InGaZnO4 (amorphous, low density, 4.75 g/cm³), O atom (neighbours Ga at 1.84 Å (which has 4 O), Zn at 1.94 Å (4 O), In at 2.14 Å (5 O)), defect-free quenched configuration #1, spectral broadening 1 eV, measured ZnO peak used as the energy calibration standard
functional: r2SCAN with a full core hole
remark: not checked against measurements; a learned potential made the glass
O K-edge XANES peak height (absolute cross section, peak 1 of 5): 0.98 Mb
O K-edge absorption cross section at the 2nd of 5 peaks: 0.85 Mb
photoabsorption cross-section σ at the 3rd of 5 O K-edge peaks: 0.65 Mb
oxygen K-edge X-ray absorption cross section at peak 4 of 5: 0.43 Mb
oxygen K-edge X-ray absorption cross section at peak 5 of 5: 0.53 Mb

amorphous oxide with a metal composition of In:Ga:Zn = 5:1:3, O atom (neighbours Zn at 1.95 Å (which has 4 O), Ga at 2.06 Å (5 O), In at 2.10 Å (5 O), In at 2.34 Å (6 O)), defect-free quenched configuration #4, spectral broadening 1 eV, measured ZnO peak used as the energy calibration standard
functional: r2SCAN with a full core hole
remark: not checked against measurements; a learned potential made the glass
O K-edge XANES peak height (absolute cross section, peak 1 of 3): 1.08 Mb
O K-edge absorption cross section at the 2nd of 3 peaks: 0.79 Mb
photoabsorption cross-section σ at the 3rd of 3 O K-edge peaks: 0.45 Mb

amorphous oxide with a metal composition of In:Ga:Zn = 1:1:2, O atom (of a hydroxyl; neighbours Zn at 1.96 Å (which has 4 O), In at 2.13 Å (5 O); H at 0.979 Å; 0.98 Å from the defect) at interstitial H (charge +1; as a hydroxyl; nearest metals Zn at 2.3 Å, In at 2.5 Å, Zn at 2.6 Å, In at 2.7 Å and Zn at 3.2 Å), 1 eV broadening, energies calibrated against the measured ZnO peak
functional: r2SCAN with a full core hole
remark: not checked against measurements; a learned potential made the glass
O K-edge XAS cross section at the maximum of the sole peak: 1.42 Mb

amorphous oxide with a metal composition of In:Ga:Zn = 1:1:4, O atom (neighbours Ga at 1.82 Å (which has 4 O), Zn at 1.88 Å (4 O), In at 2.21 Å (6 O)), defect-free quenched configuration #2, spectral broadening 1 eV, measured ZnO peak used as the energy calibration standard
functional: r2SCAN with a full core hole
remark: not checked against measurements; a learned potential made the glass
O K-edge XANES peak height (absolute cross section, peak 1 of 2): 1.15 Mb
O K-edge absorption cross section at the 2nd of 2 peaks: 0.41 Mb

amorphous oxide with a metal composition of In:Ga:Zn = 3:1:2, O atom (neighbours Ga at 1.85 Å (which has 5 O), Zn at 1.97 Å (4 O), Zn at 2.02 Å (4 O), In at 2.25 Å (4 O); 2.87 Å from the defect) at an O vacancy (charge 0; the missing O was bonded to 2 In and 1 Ga; nearest metals In at 1.5 Å, In at 1.6 Å, Ga at 2.9 Å, Ga at 3.1 Å and In at 3.4 Å), 1 eV broadening, energies calibrated against the measured ZnO peak
functional: r2SCAN with half a core hole
remark: not checked against measurements; a learned potential made the glass; it may ionize in a larger cell; includes a lasting rearrangement of the glass
O K-edge XANES peak height (absolute cross section, peak 1 of 3): 1.07 Mb
O K-edge absorption cross section at the 2nd of 3 peaks: 0.74 Mb
photoabsorption cross-section σ at the 3rd of 3 O K-edge peaks: 0.81 Mb

a-In-Ga-O (cation ratio In:Ga = 1:1), O atom (neighbours Ga at 1.89 Å (which has 4 O), Ga at 2.09 Å (5 O), In at 2.16 Å (6 O), In at 2.21 Å (5 O)), defect-free quenched configuration #3, spectral broadening 1 eV, measured ZnO peak used as the energy calibration standard
functional: r2SCAN with half a core hole
remark: not checked against measurements; a learned potential made the glass
O K-edge XANES peak height (absolute cross section, peak 1 of 4): 0.87 Mb
O K-edge absorption cross section at the 2nd of 4 peaks: 0.94 Mb
photoabsorption cross-section σ at the 3rd of 4 O K-edge peaks: 1.11 Mb
oxygen K-edge X-ray absorption cross section at peak 4 of 4: 0.44 Mb

a-In-Ga-O (cation ratio In:Ga = 3:1), O atom (neighbours In at 2.04 Å (which has 4 O), In at 2.06 Å (5 O), In at 2.09 Å (5 O); 2.54 Å from the defect) at an O vacancy (charge 0; the missing O was bonded to 2 In and 1 Ga; nearest metals Ga at 1.6 Å, In at 2.2 Å, In at 2.6 Å, Ga at 3.0 Å and In at 3.6 Å), 1 eV broadening, energies calibrated against the measured ZnO peak
functional: LAK with a full core hole on r2SCAN geometries
remark: not checked against measurements; a learned potential made the glass
O K-edge XANES peak height (absolute cross section, peak 1 of 2): 1.07 Mb
O K-edge absorption cross section at the 2nd of 2 peaks: 0.62 Mb

amorphous oxide with a metal composition of In:Ga:Zn = 2:1:1, O atom (neighbours Ga at 1.88 Å (which has 4 O), Zn at 1.94 Å (4 O), Zn at 2.03 Å (4 O), Ga at 2.23 Å (5 O)), defect-free quenched configuration #1, spectral broadening 1 eV, measured ZnO peak used as the energy calibration standard
functional: LAK with a full core hole on r2SCAN geometries
remark: not checked against measurements; a learned potential made the glass
O K-edge XANES peak height (absolute cross section, peak 1 of 2): 1.27 Mb
O K-edge absorption cross section at the 2nd of 2 peaks: 1.10 Mb

amorphous oxide with a metal composition of In:Ga:Zn = 1:3:2, O atom (neighbours Ga at 1.83 Å (which has 4 O), Zn at 1.92 Å (4 O), Zn at 1.92 Å (4 O); 3.5 Å from the defect) at an O vacancy (charge 0; the missing O was bonded to 2 In and 1 Ga; nearest metals Ga at 1.6 Å, In at 1.7 Å, In at 2.2 Å, Zn at 2.7 Å and Ga at 2.7 Å), 1 eV broadening, energies calibrated against the measured ZnO peak
functional: LAK with a full core hole on r2SCAN geometries
remark: not checked against measurements; a learned potential made the glass
O K-edge XANES peak height (absolute cross section, peak 1 of 4): 0.91 Mb
O K-edge absorption cross section at the 2nd of 4 peaks: 0.95 Mb
photoabsorption cross-section σ at the 3rd of 4 O K-edge peaks: 0.49 Mb
oxygen K-edge X-ray absorption cross section at peak 4 of 4: 0.47 Mb

amorphous oxide with a metal composition of In:Ga:Zn = 4:2:3, O atom (neighbours Ga at 1.81 Å (which has 4 O), Zn at 2.05 Å (4 O), In at 2.14 Å (6 O)), defect-free quenched configuration #4, spectral broadening 1 eV, measured ZnO peak used as the energy calibration standard
functional: r2SCAN with half a core hole
remark: not checked against measurements; a learned potential made the glass
O K-edge XANES peak height (absolute cross section, peak 1 of 3): 1.07 Mb
O K-edge absorption cross section at the 2nd of 3 peaks: 0.94 Mb
photoabsorption cross-section σ at the 3rd of 3 O K-edge peaks: 0.60 Mb

amorphous In2O3 (a-In2O3), O atom (neighbours In at 2.23 Å (which has 6 O), In at 2.24 Å (6 O), In at 2.25 Å (6 O)), defect-free quenched configuration #4, spectral broadening 1 eV, measured ZnO peak used as the energy calibration standard
functional: r2SCAN with half a core hole
remark: not checked against measurements; a learned potential made the glass
O K-edge XANES peak height (absolute cross section, peak 1 of 3): 1.19 Mb
O K-edge absorption cross section at the 2nd of 3 peaks: 0.97 Mb
photoabsorption cross-section σ at the 3rd of 3 O K-edge peaks: 0.39 Mb

amorphous oxide with a metal composition of In:Ga:Zn = 5:1:6, O atom (neighbours Zn at 1.97 Å (which has 4 O), Zn at 2.06 Å (5 O), In at 2.09 Å (6 O)), defect-free quenched configuration #3, spectral broadening 1 eV, measured ZnO peak used as the energy calibration standard
functional: r2SCAN with half a core hole
remark: not checked against measurements; a learned potential made the glass
O K-edge XANES peak height (absolute cross section, peak 1 of 5): 0.92 Mb
O K-edge absorption cross section at the 2nd of 5 peaks: 1.13 Mb
photoabsorption cross-section σ at the 3rd of 5 O K-edge peaks: 0.82 Mb
oxygen K-edge X-ray absorption cross section at peak 4 of 5: 0.58 Mb
oxygen K-edge X-ray absorption cross section at peak 5 of 5: 0.43 Mb